Computed values

Within PET-MAD-S 1.6 (machine-learned potential), antifluorite potassium polonide is found to have a V/N of 48 A^3/atom.